Computed values

SrGaSnH (space group P3m1) by HSE06@PBE => theoretical energy band gap 0.95 eV
GaAl2P2Sb (space group I-4m2) by PBEsol+D3(BJ) => harmonic mean of the directional hole effective masses 0.229 m_0
LiYS2 (space group R-3m), on the lattice of LiYSe2 by LDA => theoretical minimum direct energy gap 2.943 eV
alpha-CsCl, at 3 GPa by HSE06 => theoretical minimum direct energy gap 6.409 eV; vs measured: CsCl (Pm-3m) at ambient pressure: band gap 8.1 eV